{"formula": "splitting of surface-bound Si3H8 into surface-bound SiH3SiH2SiH2 and H on the Co/Si-terminated (100) face of CoSi already carrying 4.3 PF3 adsorbates per square nanometer", "case": "1.17 nm² cell", "xc": "rev-vdW-DF2", "length of the breaking Si-H bond in the transition state [Å]": 2.26, "imaginary frequency of the transition state (magnitude, rigid slab) [1/cm]": 370, "net Bader charge of the adsorbate at the transition state [e]": 0.08, "zero-point energy correction to the forward activation energy [eV]": -0.05}
{"formula": "the reaction SiH4* + F* → SiH3* + HF* on Si-terminated TaSi2(10-12) precovered with 15.7 F per nm²", "case": "1.53 nm² cell", "xc": "rev-vdW-DF2", "remark": "the layer has a lower arrangement that the search missed; the surface itself rearranges; the layer rearranges into a lower form than its reference; the search may have missed a lower arrangement of the layer; may include a further rebuilding of the surface; a lower path, on which other bonds change too, may exist", "length of the breaking Si-H bond in the transition state [Å]": 2.07, "dTS(H-F), forming bond [Å]": 1.06, "imaginary frequency of the transition state (magnitude, rigid slab) [1/cm]": 139, "net Bader charge of the adsorbate at the transition state [e]": -0.07, "zero-point energy correction to the forward activation energy [eV]": -0.02}
{"formula": "loss of one H atom from adsorbed SiH(CH3)3 to the Ru(0001) surface, leaving Si(CH3)3* and H*, at a CH3 precoverage of 5.9 per nm²", "case": "1.02 nm² cell", "xc": "rev-vdW-DF2", "length of the breaking Si-H bond in the transition state [Å]": 1.66, "imaginary frequency of the transition state (magnitude, rigid slab) [1/cm]": 77, "net Bader charge of the adsorbate at the transition state [e]": 0.00, "zero-point energy correction to the forward activation energy [eV]": 0.01}
{"formula": "SiHI2(a) → SiI2(a) + H(a) on Si-terminated Mo3Si(110) predosed to a coverage of 5.9 O atoms/nm²", "case": "1.35 nm² cell", "xc": "rev-vdW-DF2", "length of the breaking Si-H bond in the transition state [Å]": 3.24, "imaginary frequency of the transition state (magnitude, rigid slab) [1/cm]": 494, "net Bader charge of the adsorbate at the transition state [e]": -0.80, "zero-point energy correction to the forward activation energy [eV]": -0.05}
{"formula": "the reaction SiH2Br2* → SiHBr2* + H* on Si-terminated ZrSi2(021) (axes c < a < b)", "xc": "rev-vdW-DF2", "length of the breaking Si-H bond in the transition state [Å]": 1.82, "imaginary frequency of the transition state (magnitude, rigid slab) [1/cm]": 222, "net Bader charge of the adsorbate at the transition state [e]": -0.56, "zero-point energy correction to the forward activation energy [eV]": -0.09}
{"formula": "SiH2Cl2(a) → SiHCl2(a) + H(a) on Si-terminated CoSi2(111) predosed to a coverage of 5.4 Co atoms/nm²", "case": "1.12 nm² cell", "xc": "rev-vdW-DF2", "length of the breaking Si-H bond in the transition state [Å]": 2.17, "imaginary frequency of the transition state (magnitude, rigid slab) [1/cm]": 120, "net Bader charge of the adsorbate at the transition state [e]": -0.18, "zero-point energy correction to the forward activation energy [eV]": -0.02}
{"formula": "elementary step Si3H8(ads) → SiH3SiHSiH3(ads) + H(ads) on NiSi(111) terminated by both Ni and Si, at a 1-dimethylamino-2-propoxide precoverage of 1.9 nm⁻²", "case": "1.54 nm² cell, dmap: 1-dimethylamino-2-propoxide", "xc": "rev-vdW-DF2", "remark": "the layer has a lower arrangement that the search missed", "length of the breaking Si-H bond in the transition state [Å]": 1.63, "imaginary frequency of the transition state (magnitude, rigid slab) [1/cm]": 55, "net Bader charge of the adsorbate at the transition state [e]": -0.27, "zero-point energy correction to the forward activation energy [eV]": -0.08}
{"formula": "elementary step SiH4(ads) → SiH3(ads) + H(ads) on PF3-precovered (2.9 nm⁻²) δ-Ni2Si(100) with Ni termination, indexed in the b < a < c setting", "case": "1.05 nm² cell", "xc": "rev-vdW-DF2", "length of the breaking Si-H bond in the transition state [Å]": 2.06, "imaginary frequency of the transition state (magnitude, rigid slab) [1/cm]": 299, "net Bader charge of the adsorbate at the transition state [e]": 0.07, "zero-point energy correction to the forward activation energy [eV]": -0.04}
{"formula": "the reaction SiH3Cl* → SiH2Cl* + H* on Si-terminated PtSi(011) (axes b < a < c) precovered with 3.8 CH3 per nm²", "case": "1.58 nm² cell", "xc": "rev-vdW-DF2", "length of the breaking Si-H bond in the transition state [Å]": 1.64, "imaginary frequency of the transition state (magnitude, rigid slab) [1/cm]": 89, "net Bader charge of the adsorbate at the transition state [e]": -0.27, "zero-point energy correction to the forward activation energy [eV]": -0.07}
{"formula": "splitting of surface-bound SiH2CH3 into surface-bound SiHCH3 and one hydrogen adatom on the molybdenum/silicon-terminated (110) face of tetragonal MoSi2", "xc": "rev-vdW-DF2", "length of the breaking Si-H bond in the transition state [Å]": 2.77, "imaginary frequency of the transition state (magnitude, rigid slab) [1/cm]": 36, "net Bader charge of the adsorbate at the transition state [e]": -0.39, "zero-point energy correction to the forward activation energy [eV]": -0.07}